DFT results

[RPBE ΔSCF on r2SCAN+rVV10 geometries] bare, unpassivated (001) surface of the C54 polymorph of TiSi₂, surface Ti atom (bonded to 8 Si, and to Cl of the adsorbate; 0.1 Å above the adsorbate-free surface's top heavy atom; one of 2 alike) beside intact adsorbed TaCl5, adsorbed at a surface density of 0.64 × 10¹⁴ per cm² (remark: its lab check passed, but had no case like this; the thin slab distorts; the surface is metastable, as it has a lower form; at best metastable, as a reacted form is lower): core-level Ti 2p3/2 binding-energy shift (relative to the substrate's own line) = 0.66 eV
[PBEsol ΔSCF on r2SCAN+rVV10 geometries] clean TiN(100) surface, surface Ti atom (bonded to 5 N, and to Si of the adsorbate; level with the adsorbate-free surface's top heavy atom) beside the adsorbed product of the step SiMe2(NMe2)2 → SiMe2(NMe2)* + NMe2*, adsorbed at a surface density of 0.86 × 10¹⁴ per cm² (remark: its lab check passed, but had no case like this; the product may have lower forms): core-level Ti 2p3/2 binding-energy shift (relative to the substrate's own line) = -0.05 eV